| Crystal | System | Theory | Remark | Bader charge on N in the ground state [e] | Final-state partial charge on N from Bader analysis, including the charge of the core hole [e] |
|---|---|---|---|---|---|
| bare β-Si3N4(0001) | surface N atom (bonded to 2 Si, and to Al of the adsorbate; 0.2 Å below the adsorbate-free surface's top heavy atom; N-Si 1.68 to 1.70 Å, N-adsorbate Al 1.98 Å) beside the adsorbed product of the step AlMe2(OiPr) → AlMe(OiPr)* + Me*, coverage 0.67 per nm² | r2SCAN on r2SCAN+rVV10 geometries | the surface is metastable, as it has a lower form; the product may have lower forms | -2.29 | -1.70 |